First-principles data

Calculations on an O atom (bonded to 2 Ga and 1 Zn; 2.86 Å from the defect) at an O vacancy holding one H (charge -1; as H on metal; the missing O was bonded to 1 In, 1 Ga and 1 Zn; nearest metals In at 2.0 Å, Zn at 2.0 Å, Ga at 2.0 Å, Ga at 3.0 Å and Zn at 3.7 Å) in amorphous InGaZnO4 of low density (4.75 g/cm³) with HSE06 on r2SCAN geometries (remark: such values missed their lab check; a learned potential made the glass; it may ionize in a larger cell; metals trap two of the electrons, and in HSE06 such forms are almost never as stable as charge +1) yield a C_Q(¹⁷O) of 4.88 MHz.